Simulation summary

1. orthorhombic SiSSe in Cmmm: rev-vdW-DF2 total-energy difference E − E_C2/m -2.09 meV atom⁻¹
2. monoclinic BiAgO2 in P2_1/m: PBEsol+D3(BJ) (remark: doubtful: it includes the strain energy of another functional's geometry) total-energy difference E − E_C2/m -47.46 meV atom⁻¹